Simulation summary

Crystal; Space group; Method; Average DOS within approximately ±0.4 eV of the Fermi level [states/eV per atom]; ΔE_mix vs. F-43m SrAuBi and F-43m SrAuSb [meV atom⁻¹]
Au2BiSbSr2; P-4m2, #115; DFT-HSE06; 0.051; 1.938